Calculated properties

We ran PBEsol on r2SCAN+rVV10 geometries on a substrate-free SnO₂ film (tetragonal rutile, P42/mnm) with (110) orientation and 6 layers of cations (bare 2×1 supercell of 43 Å² with 2 In substituting for Sn and 1 O vacancy, dopants in cation layer 2 from the surface) (remark: the same calculation in r2SCAN+rVV10 missed its lab check) and found that its E_seg(In) vs. slab center, negative means segregation is favored is -0.093 eV per In.